Simulation summary

Crystal & Case & Theory & Remark & Result \\
\hline
anti-aligned HfS$_{2}$ bilayer with a lateral offset midway between those of AbC AcB and AbC BaC stacking & under a vertical pressure of 1 GPa, sites lettered from the bottom, anions in capitals & HSE06-D3(BJ) on r2SCAN+rVV10 geometries & not checked against measurements; sensitive to the layer spacing, which this method didn't relax & energy (enthalpy) change on going from AbC AcB to this stacking 23.87 meV per unit cell \\
bilayer PtSe$_{2}$ in the antiparallel AbC CbA configuration & under a vertical pressure of 4 GPa, sites lettered from the bottom, anions in capitals & DFT (LDA) & not checked against measurements & energy (enthalpy) change on going from AbC AcB to this stacking 410.75 meV per unit cell; interlayer distance between facing atomic planes 3.255 angstrom \\
anti-aligned ZrSe$_{2}$ bilayer with a lateral offset midway between those of AbC AcB and AbC BaC stacking & under a vertical pressure of 2 GPa, sites lettered from the bottom, anions in capitals & rev-vdW-DF2 & not checked against measurements; sensitive to the choice of valence shells & energy (enthalpy) change on going from AbC AcB to this stacking 25.09 meV per unit cell; interlayer distance between facing atomic planes 2.920 angstrom \\
bilayer HfSe$_{2}$ in the antiparallel AbC CbA configuration & under a vertical pressure of 2 GPa, sites lettered from the bottom, anions in capitals & HSE06-D3(BJ) on r2SCAN+rVV10 geometries & not checked against measurements; sensitive to the layer spacing, which this method didn't relax & energy (enthalpy) change on going from AbC AcB to this stacking 187.79 meV per unit cell \\
bilayer PtS$_{2}$ in the antiparallel AbC CbA configuration & under a vertical pressure of 1 GPa, sites lettered from the bottom, anions in capitals & rev-vdW-DF2 & not checked against measurements; sensitive to the choice of valence shells & energy (enthalpy) change on going from AbC AcB to this stacking 164.40 meV per unit cell; interlayer distance between facing atomic planes 3.487 angstrom \\
bilayer SnS$_{2}$ in the antiparallel AbC CbA configuration & under a vertical pressure of 8 GPa, sites lettered from the bottom, anions in capitals & rev-vdW-DF2 & not checked against measurements; sensitive to the choice of valence shells & energy (enthalpy) change on going from AbC AcB to this stacking 521.76 meV per unit cell; interlayer distance between facing atomic planes 3.073 angstrom \\
bilayer SnSe$_{2}$ in the antiparallel AbC CbA configuration & under a vertical pressure of 8 GPa, sites lettered from the bottom, anions in capitals & DFT (LDA) & not checked against measurements & energy (enthalpy) change on going from AbC AcB to this stacking 673.44 meV per unit cell; interlayer distance between facing atomic planes 3.118 angstrom \\